DFT results

1. V2Al (space group Cmcm, #63): PET-OMat-S (machine-learned potential) volume 14.0 Å³/atom